DFT results

| compound | symmetry | system | method | result |
|---|---|---|---|---|
| ScRuGa | Cmcm, No. 63 | - | HSEsol | near-Fermi-level density of states (DOS, window half-width ≈ 0.2 eV) 0.155 states/eV per atom |
| SrMgNiGa | R3m, No. 160 | - | rVV10 | near-Fermi-level density of states (DOS, window half-width ≈ 0.2 eV) 0.633 states/eV per atom; average band velocity magnitude at EF 4.755 10⁵ m/s |
| ordered Ta₀.₇₅Nb₀.₂₅W₀.₅Mo₀.₅ | Pmm2, No. 25 | - | HISS+SOC | near-Fermi-level density of states (DOS, window half-width ≈ 0.2 eV) 0.623 states/eV per atom |
| Ca₂Ni₃Sn | R3̄m, No. 166 | - | r²SCAN | near-Fermi-level density of states (DOS, window half-width ≈ 0.2 eV) 0.575 states/eV per atom; direction-averaged ωp 4.132 eV; Drude ħω_p (ab-plane component) 3.366 eV; intraband plasma energy for polarisation parallel to the c axis 5.346 eV; mean ρ0 × λ over crystal directions 13.26 10⁻¹⁶ Ω m²; resistivity–mean free path product in the basal plane 18.28 10⁻¹⁶ Ω m² |
| ZrTiLiIn | P4mm, No. 99 | - | rSCAN | near-Fermi-level density of states (DOS, window half-width ≈ 0.2 eV) 0.479 states/eV per atom |
| Lu₂Ga | I4/mmm, No. 139 | at the lattice parameters of Y₂Ga | r²SCAN | near-Fermi-level density of states (DOS, window half-width ≈ 0.2 eV) 0.702 states/eV per atom; average band velocity magnitude at EF 3.911 10⁵ m/s; direction-averaged ωp 3.670 eV; Drude ħω_p (ab-plane component) 4.225 eV; intraband plasma energy for polarisation parallel to the c axis 2.168 eV; mean ρ0 × λ over crystal directions 18.86 10⁻¹⁶ Ω m² |
| TiMoSi₂ | Immm, No. 71 | - | AM05 | near-Fermi-level density of states (DOS, window half-width ≈ 0.2 eV) 0.586 states/eV per atom; average band velocity magnitude at EF 5.022 10⁵ m/s |
| PtPdPb4 | P4/mmm | - | AM05 | near-Fermi-level density of states (DOS, window half-width ≈ 0.2 eV) 0.501 states/eV per atom |
| Sr₂CuO₃ | Immm, No. 71 | [001] axis strained uniaxially by +1% | r²SCAN | near-Fermi-level density of states (DOS, window half-width ≈ 0.2 eV) 0.117 states/eV per atom; E(ε) − E(0) 0.783 meV/atom; tension-positive uniaxial stress 1.718 GPa |
| CaAuAg | Imm2 | - | AM05 | near-Fermi-level density of states (DOS, window half-width ≈ 0.2 eV) 0.347 states/eV per atom |
| MoRu₂ | I4/mmm, No. 139 | - | r2SCAN+SOC | near-Fermi-level density of states (DOS, window half-width ≈ 0.2 eV) 1.231 states/eV per atom; average band velocity magnitude at EF 4.356 10⁵ m/s |
| HfRuNiAl | F4̄3m, No. 216 | - | WC | near-Fermi-level density of states (DOS, window half-width ≈ 0.2 eV) 0.637 states/eV per atom; average band velocity magnitude at EF 4.094 10⁵ m/s |